When Y2AuZn (space group Fm-3m) is calculated with LDA (remark: doubtful), the mean Fermi velocity is 3.987 10⁵ m/s.
We ran PET-OMat-S (machine-learned potential) on ordered Ta0.2Nb0.8Mn (space group P4/mmm, no. 123) and found that its formation energy is -0.17 eV per atom.
We ran PBEsol on the (110) surface of Mo2GeSi3 (space group P4mm) (9.1 Å film) and found that its work function is 4.30 eV.
We ran HSE06 on NbCuSn (space group Pnma, no. 62) (remark: doubtful: it includes the strain energy of another functional's geometry) and found that its formation energy is -0.08 eV per atom.
When CoFe2Se4 (space group C2/m, no. 12) is calculated with BEEF-vdW, the net magnetic moment is 0.38 μB per atom.
We ran PET-OMAD-S (machine-learned potential) on 1T-TaS2 (space group P-3m1, no. 164) (remark: doubtful: it includes the strain energy of another functional's geometry) and found that its formation energy is -1.11 eV per atom. As measured, TaS2 (phase not stated) has a formation enthalpy of -84.6 kcal/mol (298 K).
We ran HSE06 on Nb incorporated on the Mo sublattice (site 1 of 2) in SrMoN3 (space group P1, no. 1) (1 in 6) and found that its lattice constant a is 3.687 Å, its lattice constant b is 6.318 Å, its lattice constant c is 6.653 Å, its mean distance from the doped site to its 5 nearest neighbours is 2.006 Å and its change in volume per atom is 1.831 %.
When Hf2Mn3Fe (space group P6_3/mmc, no. 194) is calculated with r²SCAN+rVV10, the density of states within about 0.4 eV of the Fermi level is 0.859 states/eV per atom, the spin polarisation near the Fermi level is -38.91 % and the largest spin moment on one atom is 3.189 μB.
When KNaLaNbO5 (space group P4/nmm, no. 129) is calculated with r²SCAN, the formation energy is -2.93 eV per atom.
When the (001) surface of scheelite-type ErVO4 (5.5 Å film) is calculated with PBEsol, the surface energy is 0.67 J/m².
When HfCu3 (space group Pmmn) is calculated with HISS, the calculated band gap is 0.00 eV.
We ran EAM (force field) on CoNi3 (space group P-6m2, no. 187) and found that its volume is 11.0 Å³ per atom.
We ran WC on Mg2Sn2GeO8 (space group C2, no. 5) and found that its volume is 12.1 Å³ per atom.
When Zn substituting for In in In2Si2O7 (space group C2/m) (1 in 6) is calculated with vdW-DF2, the calculated widest gap near the Fermi level is 2.968 eV and the calculated gap between filled and empty levels is 0.000 eV.
We ran PET-OMat-S (machine-learned potential) on a neutral vacant Nb site in Ti2NbB4 (space group Immm, no. 71) (35-atom cell, from the pure elements) and found that its formation energy is 4.61 eV.
When the (110) surface of TaAu5 (space group P4/mmm, no. 123) (6.2 Å film) is calculated with LDA, the work function is 4.82 eV.